{"compound": "low-density non-crystalline InGaZnO4 (mass density 5.24 g/cm³)", "system": "O atom (bonded to 2 Ga and 1 Zn; 2.78 Å from the defect) at an O vacancy (charge +2; the missing O was bonded to 2 Ga and 1 Zn; nearest metals Ga at 2.2 Å, Zn at 2.3 Å, Ga at 2.6 Å, Zn at 3.0 Å and Ga at 3.3 Å)", "method": "LAK on r2SCAN geometries", "remark": "such values missed their lab check; a learned potential made the glass; the structure isn't a minimum in HSE06; includes a lasting rearrangement of the glass", "nuclear quadrupole coupling constant C_Q of ¹⁷O [MHz]": 5.40}